HSEsol+SOC gives the (11-20) facet of CdHg2Zn2S5 (R3m, #160) (8.0 Å thick) an electron affinity (EA) of 4.23 eV.
r2SCAN gives Sn substituting for Al (11-fold site) in Fe5Al8 (I-43m) (1 in 16) a density of states within about 0.4 eV of the Fermi energy of 0.379 states/eV per atom, a spin polarization around the Fermi energy of -21.37 %, a net spin magnetic moment per cell of 17.31 μ_B and a maximum local spin moment of 2.408 μ_B.
HSE06 gives a niobium substitutional on germanium in pyrite-type GeN2 (Pa-3, #205) (site fraction 1/16) (remark: doubtful) a calculated widest DOS gap near the Fermi level EF of 1.688 eV.
SevenNet-0 (machine-learned potential) predicts that Na7Ag5Sb4O16 (P2, #3) (remark: doubtful: the cell and its end members may not have kept one structure) has a mixing energy relative to Ag3SbO4 and Na3SbO4 in the P4122 structure of -21.06 meV/atom.
r2SCAN predicts that GdAuSn (P6_3mc, #186) has a magnetization M of 2.35 Bohr magnetons per atom.
HSE12s predicts that the (110) surface of VCo3Ga2 (P4/mmm) (7.6 Å film) has a calculated band gap of 0.00 eV.
HSE06 gives a (11-20)-oriented slab of SrPdSb (roughly 9 angstroms thick, using the ordered phase's crystallographic axes) a work function of 3.99 eV.
HSE06 gives a gold substitutional on copper (next to 7 La and 2 Ru) in La4RuCu3 (Pmm2, #25) (site fraction 1/12) a density of states within about 0.4 eV of the Fermi energy of 0.642 states/eV per atom.